DFT results

- gas-phase ion-pair formation e⁻ + SiMe3(NHtBu) → SiMe2(NHtBu)⁺ + CH3⁻ + e⁻: r2SCAN-D4//ωB97X-D3(BJ) (remark: not checked against measurements) thermochemical threshold energy at 0 K 9.17 eV
- amorphous In-Ga oxide (In:Ga = 1:1), O atom (neighbours Ga at 1.85 Å (which has 4 O), Ga at 1.91 Å (4 O), Ga at 1.91 Å (4 O)), defect-free, quenched sample 2, 1 eV broadening, energy scale calibrated to ZnO's measured peak: r2SCAN with half a core hole (remark: such values missed their lab check; a learned potential made the glass) onset of the O K-edge absorption (where the cross-section reaches 0.25 Mb) 533.30 eV, centroid of the O K-edge absorption (over 528 to 548 eV) 539.16 eV, peak energy of the O K-edge absorption (1st of 2 peaks) 536.0 eV, peak energy of the O K-edge absorption (2nd of 2 peaks) 544.7 eV
- gas-phase dissociative ionization e⁻ + ZnMe(SiH3) → Zn(SiH3)⁺ + CH3 + 2 e⁻: CCSD(T)//ωB97X-D3(BJ) (remark: not checked against measurements) thermochemical threshold energy at 0 K 9.94 eV
- dried amorphous SiO2, with strained, exposed Si and 1.4 free OH per nm², C atom (in CHO2; bonded to H and 2 O) of reacted HCOOH (split into CHO2 (on Si) and H (on O)), coverage 0.69 per nm²: r2SCAN ΔSCF on r2SCAN+rVV10 geometries (remark: not checked against measurements; one small patch, and a learned potential made the glass; the surface is metastable, as it has a lower form; other products may be lower) initial-state part of the C 1s shift (relative to C bonded to H and 2 O in gaseous HCOOH) 1.02 eV
- amorphous gallium zinc oxide (Ga:Zn = 1:5 in atomic ratio) with interstitial oxygen, at a site where it rests at charge 0 as a peroxide ion, with O bonded to Zn at 1.90 Å, Zn at 1.97 Å, and O bonded to Zn at 2.07 Å, Zn at 2.08 Å, Fermi level at the conduction band minimum, against ½O2: HSE06 (relaxed in HSE06) (remark: a learned potential made the glass; not checked against measurements, and a related check on crystals missed; one site in one model) formation energy (charge 0) 0.82 eV, formation energy (charge -2) -1.43 eV
- electron-attachment-induced fragmentation of vapor-phase CCl₂I into CClI⁻ and neutral Cl: PBE0-D3(BJ)//ωB97X-D3(BJ) (remark: not checked against measurements) thermochemical threshold energy at 0 K 1.17 eV
- the gas-phase dissociative ionization e⁻ + SnCl2(C2H4) → SnCl(C2H4)⁺ + Cl + 2 e⁻: CCSD(T)//ωB97X-D3(BJ) (remark: not checked against measurements) thermochemical threshold energy at 0 K 10.51 eV
- Pt adatom on free-standing graphene with a hexavacancy (one six-membered ring missing) whose 6 rim atoms are replaced by N, where it lands, in a periodic sheet of 66 atoms: r2SCAN+rVV10 work function (on the atom's side) 4.12 eV
- Al(CH₃)F* → Al(CH₃)* + F* on Mo(111): harmonic transition-state theory on r2SCAN+rVV10//rev-vdW-DF2 (remark: the same calculation in rev-vdW-DF2 missed its lab check on barriers) log10 of the forward rate constant in s⁻¹ (200 °C) 6.2, log10 of the forward rate constant in s⁻¹ (300 °C) 7.4, log10 of the forward rate constant in s⁻¹ (400 °C) 8.3, log10 of the backward rate constant in s⁻¹ (300 °C, per site at unit coverages) 10.8
- h-BN-like AlN constrained to flat layers with 8.33% cation-site Y forming continuous columns along [0001], stress-free, Al44Y4N48 cell: r2SCAN+rVV10 mean Bader charge of Al 2.52 e, mean Bader charge of Y 1.97 e, mean Bader charge of N -2.47 e
- the aqueous cleavage of the Si-N bond of Si(OH)3-N(SiH3)2 (a cluster model of silicon nitride) by two HF, 3 further explicit waters, etchant at 1 mol/L, its parts already together, associative path: ωB97M-V/C-PCM//B3LYP-D4 (remark: this method missed its lab check) Gibbs energy of the reactant complex relative to the separated reactants (25 °C) 37.1 kJ/mol, Gibbs energy of the first transition state relative to the separated reactants (Si-F forms, 25 °C) 73.6 kJ/mol, Gibbs energy of the first intermediate relative to the separated reactants (adduct, 25 °C) 40.9 kJ/mol, Gibbs energy of the second intermediate relative to the separated reactants (adduct, 25 °C) 26.4 kJ/mol, Gibbs energy of the third transition state relative to the separated reactants (H transfer, 25 °C) 57.4 kJ/mol, Gibbs energy of the third intermediate relative to the separated reactants (adduct, 25 °C) 41.2 kJ/mol
- clean molybdenum (110) versus OH-terminated amorphous HfO₂ (6.7 OH/nm²), initial uptake of MoO2Cl2 after the inhibitor acetylacetone (enol) (100 Pa; a full layer wherever it stays), precursor at 10 Pa: transition-state theory on r2SCAN+rVV10 (no better than guessing on published processes) (remark: this method missed its lab check on sticking probabilities; first steps on ideal surfaces, not a film's selectivity; one patch of a glass that a learned potential made; this approach missed its lab check on selectivity; uptake on HfO2 is rough; uptake on Mo(110) is rough) log10 of the uptake rate on Mo(110) over that on HfO2 (250 °C) 5.5, log10 of the uptake rate on Mo(110) over that on HfO2 (400 °C) 4.0
- bare β-Si3N4(0001), Si atom (in Cl3Si; bonded to 3 Cl, and to N of the surface) of reacted SiCl4 (split into Cl3Si (on N and Si) and Cl (on Si)), coverage 0.67 per nm²: r2SCAN ΔSCF on r2SCAN+rVV10 geometries (remark: not checked against measurements; the surface is metastable, as it has a lower form; other products may be lower) core-level Si 2p3/2 binding-energy shift (relative to Si bonded to 4 Cl in gaseous SiCl4) -0.93 eV, initial-state part of the Si 2p3/2 shift (relative to Si bonded to 4 Cl in gaseous SiCl4) 0.38 eV, final-state (screening) part of the Si 2p3/2 shift (relative to Si bonded to 4 Cl in gaseous SiCl4) -1.31 eV
- the Σ13 (510)[001] symmetric tilt grain boundary in CsCl-type NiAl: r²SCAN (remark: not checked against measurements) work of separation 3.69 J/m²
- Al(N(CH₃)₂)3Cl(ad) → Al(N(CH₃)₂)3(ad) + Cl(ad) on Al₃Ta(110) (Al-terminated): optB88-vdW//rev-vdW-DF2 (remark: this method puts whole depositions too far uphill) reaction energy (each species adsorbed separately) -0.22 eV
- reaction SiOC(CH3)(CHC(CH3)(O))* → acac* + Si* on Ni/Si-terminated NiSi(010) (axes b < a < c), acac: acetylacetonate: rev-vdW-DF2 O-Si distance in the transition state (breaking bond) 2.52 Å, magnitude of the transition state's imaginary frequency (rigid slab) 70 cm-1, net Bader charge on the adsorbate in the transition state -1.36 e, zero-point correction to the forward barrier -0.04 eV
- gaseous CHClBr, name: bromochloromethyl radical: CCSD(T)//ωB97X-D3(BJ) (remark: not checked against measurements) vertical ionization energy 8.40 eV, vertical electron affinity 0.48 eV, adiabatic electron affinity 1.57 eV, anion vertical detachment energy 2.60 eV
- 4-layer stack of InSe in AbbA BccB CaaC AbbA stacking, sites lettered from the bottom, anions in capitals, doped by two symmetric gates, carriers at 300 K, atoms held fixed, steps are vacuum above minus below, each extrapolated to the plane midway between the outermost atoms: rev-vdW-DF2 with spin-orbit coupling (remark: the same calculation in r2SCAN+rVV10 missed its lab check) electrostatic potential step with 3×10¹³ electrons per cm² -34.1 mV
- OH/H-terminated Si₀.₅Ge₀.₅(100) (OH on Si and H on Ge of each dimer, alternating sides along the row), surface Ge atom (bonded to H, 2 Ge and Si; 1.5 Å below the surface's top heavy atom): HSE06 ΔSCF on r2SCAN+rVV10 geometries (remark: one random arrangement of the alloy; a 3p hole stands in for the 3d one) core-level Ge 3d5/2 binding energy (from the vacuum level, calibrated to one measured line) 33.59 eV, core-level Ge 3d5/2 binding-energy shift (relative to the substrate's own line) 0.17 eV
- CCCC(ads) → 2 C2(ads) on RhAl(110) with Al/Rh termination: harmonic transition-state theory on optB88-vdW//rev-vdW-DF2 (remark: the same calculation in rev-vdW-DF2 missed its lab check on barriers) log10 of the forward rate constant in s⁻¹ (200 °C) 0.0, log10 of the forward rate constant in s⁻¹ (300 °C) 2.2, log10 of the forward rate constant in s⁻¹ (400 °C) 3.8, log10 of the backward rate constant in s⁻¹ (300 °C, per site at unit coverages) -1.9
- wurtzite aluminium nitride (space group P6₃mc), arsenic on the nitrogen site, charge +2, 2 unpaired electrons, no free-carrier scattering, 1e20 defects/cm³: r2SCAN + T-matrix and Boltzmann transport (remark: this method missed its lab check on dopants that give free carriers; the defect's scattering is probably a little low; leaves out scattering by the defect's spin or reorientation; rough, as its electronic state depends on the k-points) mean phonon-defect scattering rate (2 THz) 14 ns⁻¹, mean phonon-defect scattering rate (3 THz) 330 ns⁻¹, mean phonon-defect scattering rate (4 THz) 500 ns⁻¹, mean phonon-defect scattering rate (6 THz) 150 ns⁻¹, mean phonon-defect scattering rate (8 THz) 170 ns⁻¹, mean phonon-defect scattering rate (12 THz) 190 ns⁻¹
- gaseous tris(dimethylamido)(methyl)tin (SnMe(NMe2)3), N atom (bonded to 2 C and Sn; one of 3 alike), isolated molecule: HSE06 ΔSCF on r2SCAN+rVV10 geometries core-level N 1s binding energy (from the vacuum level, calibrated to one measured line) 403.31 eV, core-level N 1s binding-energy shift (relative to N bonded to 3 H in gaseous NH3) -2.21 eV
- solid Cr(C8H10)(CO)3 (C8H10 has SMILES Cc1cccc(C)c1), molecular crystal, space group P21/m, 2 formula units per primitive cell: rev-vdW-DF2 density 1.564 g/cm³, lattice constant along the unique axis 12.752 Å, lowest optical phonon wavenumber at Γ 31 cm-1
- NH₃ on clean GaN(101̄0), coverage 1.01 per nm², intact: RPA+rSE@PBEsol//r2SCAN+rVV10 (remark: not checked against measurements) adsorption energy (negative if bound) -1.54 eV
- one S atom filling a single Co vacancy 3.8 Å beneath the Si-terminated (111) facet of CoSi₂: rev-vdW-DF2 height of S above the clean surface's top atoms -3.58 Å, displacement of S from the lattice site 0.20 Å, distance from S to the nearest Si 2.51 Å, Bader charge of S -1.22 e, largest displacement of a host atom 0.54 Å
- α-Al2O3 (space group R-3c), K on Al's site, with the pure elements as reservoirs: HSE (remark: not checked against measurements) formation energy with Fermi level in mid gap 8.01 eV, most stable charge with Fermi level in mid gap -2 e, formation energy with Fermi level at valence band top (charge -1) 13.96 eV, formation energy with Fermi level at valence band top (charge -2) 16.12 eV
- Si-H cleavage by HF(aq) in SiF₃-H, 3 further explicit waters, etchant at 1 mol/L, associative path: ωB97M-V/C-PCM//B3LYP-D4 (remark: this method missed its lab check; the change with temperature is unreliable) log10 of the Eyring rate per bond in s⁻¹ (80 °C, 1 mol/L of etchant) 2.4
- Cl on O's site in amorphous InGaZnO4 (cooled at 3 K/ps), at an O site originally bonded to Ga at 1.87 Å, Zn at 2.06 Å, In at 2.12 Å: HISS (remark: a learned potential made the glass; not checked against measurements; one site in one model) transition level below conduction band (+1/-1) -0.41 eV
- (2×1) phase of Cl-covered Si(001), neutral Ga atom on Si's site, 2.36 nm² cell: HSE06-D3(BJ)//r2SCAN+rVV10 (remark: r2SCAN+rVV10 missed its lab check; its electronic state is in doubt) segregation energy from the ninth atomic layer to the sixth atomic layer (negative if favourable) -0.02 eV, segregation energy from the ninth atomic layer to the top atomic layer, with that site's Cl gone to the gas as ½ Cl2 (negative if favourable) 1.29 eV
- ion-pair production in the gas phase (e + SiOFBr → SiOBr⁺ + F⁻ + e): r2SCAN-D4//ωB97X-D3(BJ) (remark: not checked against measurements) thermochemical threshold energy at 0 K 11.81 eV
- CHCCHC* + O* → CCHCC* + OH* step on the (211) surface of Ir: r2SCAN+rVV10//rev-vdW-DF2 (remark: not checked against measurements) reaction energy (each species adsorbed separately) 0.35 eV
- anatase TiO2 with 2 Al for Ti and 1 O vacancy in 8 formula units, lowest arrangement found, (101) film at -2% biaxial strain, space group P-1, the ideal anatase cell's axes, single domain at 0 K and fixed strain: r2SCAN+rVV10 with PBEsol's Born charges and ε∞ (remark: this method missed its lab check; the anatase cell is partly reconstructed; functionals give different space groups; for one orientation of the dopants) permittivity between fields of ±1 MV/cm (normal to the film) 16.7, polarization induced by 1 MV/cm (normal to the film) 1.39 μC/cm², energy density stored at 1 MV/cm (normal to the film) 0.70 J/cm³